Computed values

[harmonic transition-state theory on optB88-vdW//rev-vdW-DF2] surface reaction CH3C(C)C(CC)CHCHCC_ads → CCCHCHCCC_ads + CH3CC_ads over Ru(0001) (remark: the same calculation in rev-vdW-DF2 missed its lab check on barriers): log10(k_1/s⁻¹), forward step, T = 200 °C = 3.4, log10(k_1/s⁻¹), forward step, T = 300 °C = 5.2, log10(k_1/s⁻¹), forward step, T = 400 °C = 6.5, log10(k_rev/s⁻¹) at 300 °C, per site at unit coverages = 3.9
[PBEsol ΔSCF on HSE06 geometries] amorphous Al2O3 on an amorphous InGa3Zn2O8 substrate, O atom (bonded to 1 H at 0.96 Å, 1 Ga at 1.95 Å and 1 Zn at 2.06 Å; bonded to the added H; 1.6 Å into the amorphous InGa3Zn2O8 from the interface) at an O vacancy with added 2 H (charge +2; 0.9 Å into the amorphous InGa3Zn2O8 from the interface) in a stack (remark: atoms' shifts narrowly missed their lab check; one small model of the interface; includes a wider rearrangement of the stack): O 1s core-level shift (CLS) referenced to the same atom in the defect-free cell = 1.74 eV, initial-state term of ΔE_B(O 1s) relative to the same atom in the defect-free model = 1.16 eV, final-state contribution to the O 1s core-level shift relative to the same atom without the defect = 0.58 eV